Computed values

Within PBE+D3(BJ), Te(I) (6-fold site) in rhombohedral YKF2I2 (R3m) (1 in 8) (remark: doubtful: the moment doesn't fit the electron count, so bands are partly filled on this k-mesh) is found to have a total spin moment per cell of 0.556 μ_B and a largest local magnetic moment (spin contribution) of 0.119 μ_B.